DFT results

crystal; case; method; CBM depth below vacuum [eV]
Zn3NiBr8; sheet; DFT-LDA; 5.82
WSe2; sheet; HSE; 3.46